First-principles data

formula; system; functional; remark; result
the gas-phase reaction SiCl3(NEt2) → SiCl3 + NEt2; -; ωB97M-V//PBE0-D3(BJ); not checked against measurements; "ΔH_diss(298 K) of the bond 410.2 kJ/mol; free energy change ΔG for the reaction at 298 K, 1 bar 353 kJ/mol; free energy change ΔG for the reaction at 500 K, 1 bar 313 kJ/mol; free energy change ΔG for the reaction at 700 K, 1 bar 274 kJ/mol"
gas-phase reaction Ti(NMe2)3(dmae) → Ti(NMe2)3 + dmae; dmae: 2-dimethylaminoethoxo; CCSD(T)//PBE0-D3(BJ); not checked against measurements; ΔH_diss(298 K) of the bond 474.5 kJ/mol
gas-phase reaction TaF4(NMe2) → TaF3(NMe2) + F; -; CCSD(T)//PBE0-D3(BJ); -; ΔH_diss(298 K) of the bond 596.2 kJ/mol
the gas-phase reaction InMe2(SiH3) → InMe(SiH3) + Me; -; r²SCAN-D4//PBE0-D3(BJ); not checked against measurements; ΔH_diss(298 K) of the bond 235.6 kJ/mol